Calculated properties

- cubic SnCuGe (F-43m): GGA-PBEsol shear modulus (VRH average) 6.22 GPa, polycrystalline Young's modulus (Hill) 18.20 GPa, elastic stiffness constant C$_{11}$ 119.0 GPa, elastic stiffness constant C$_{12}$ 65.83 GPa, elastic stiffness constant C$_{44}$ 0.80 GPa, direction-averaged ω$_p$ 8.862 eV